compound & system & functional & remark & result \\
\hline
Si (Fd-3m) with Be on 3.12% of the Si sites (1.5×10²¹ cm⁻³) & periodic array of neutral dopants, at the undoped r2SCAN lattice, no spin-orbit coupling & HSE06 on r²SCAN geometries & not checked against measurements & doping-induced shift of the lowest VBM-derived level -0.860 eV; spectral weight in the lowest-energy level arising from valence band edge splitting 8 %; shift of the second-lowest VBM sublevel (doped − undoped) 0.366 eV; share of the valence-band-edge spectral weight in the second-lowest split level 91 % \\
cubic SrTiO3 (Pm-3m) with F on 2.08% of the O sites (1.0×10²¹ cm⁻³) & periodic array of neutral dopants, at the undoped r2SCAN lattice, no spin-orbit coupling & TASK on r²SCAN geometries & not checked against measurements; forms that distort the whole host were lower & doping-induced shift of the lowest VBM-derived level -0.233 eV; spectral weight in the lowest-energy level arising from valence band edge splitting 17 %; shift of the second-lowest VBM sublevel (doped − undoped) -0.054 eV; share of the valence-band-edge spectral weight in the second-lowest split level 47 %; doping-induced shift of the third-lowest level into which the valence band edge splits 0.009 eV; SW of the third-lowest valence-band-edge sublevel 33 % \\
Mo-site-doped 2H-MoSe2 (P63/mmc) with an atomic ratio Mn/(Mo + Mn) of 4.17% (6.7×10²⁰ cm⁻³) & bulk, neutral dopants in a periodic supercell, pristine r2SCAN+rVV10 lattice constants, C2v site symmetry, SOC neglected & TASK on r²SCAN+rVV10 geometries & not checked against measurements; another form is close in energy, and other methods may prefer it; the valence band edge is ill-defined & shift due to doping of the lowest-energy majority-spin level arising from the splitting of the valence band maximum (VBM) -0.194 eV; spectral weight w of the lowest-lying sublevel of the majority-spin valence-band edge 59 %; ΔE on doping, 2nd-lowest split VBM level (majority spin) 0.200 eV; spectral weight of the second-lowest majority-spin level derived from the valence-band edge 25 %; doping-induced shift of the third-lowest split valence-band-edge level (majority spin) 0.592 eV; third-lowest split VB-edge level spectral weight, majority spin 12 % \\
AlN (P63mc) at a doping level of 3.0×10²¹ cm⁻³ (6.25% substitution of Al by C) & periodic array of neutral dopants, undoped r2SCAN lattice, site symmetry m, no SOC & r2SCAN & not checked against measurements & shift due to doping of the lowest-energy majority-spin level arising from the splitting of the valence band maximum (VBM) -0.073 eV; spectral weight w of the lowest-lying sublevel of the majority-spin valence-band edge 67 %; ΔE on doping, 2nd-lowest split VBM level (majority spin) 0.516 eV; spectral weight of the second-lowest majority-spin level derived from the valence-band edge 16 % \\
Se-site-doped 2H-MoSe2 (P63/mmc) with an atomic ratio P/(Se + P) of 1% (3.2×10²⁰ cm⁻³) & layered bulk, periodic dopants (q = 0), undoped r2SCAN+rVV10 cell, w/o SOC & LAK on r²SCAN+rVV10 geometries & not checked against measurements & doping-induced shift of the lowest level of the split valence band edge (minority spin) -0.378 eV; minority-spin spectral weight of the lowest level of the split valence band edge 9 %; doping-induced shift of the second-lowest level of the split valence band edge (minority spin) 0.076 eV; spectral weight of the second-lowest VBM-derived level (minority spin) 90 % \\
bulk InAs (F-43m) in which 3.12% of the arsenic sites are occupied by tin (impurity density 5.6×10²⁰ cm⁻³) & periodic doping, neutral charge state, lattice vectors held at pristine r2SCAN+rVV10 values, SOC off & HSE06 on r²SCAN geometries & not checked against measurements & doping-induced shift of the lowest VBM-derived level -0.478 eV; spectral weight in the lowest-energy level arising from valence band edge splitting 18 %; shift of the second-lowest VBM sublevel (doped − undoped) 0.217 eV; share of the valence-band-edge spectral weight in the second-lowest split level 80 % \\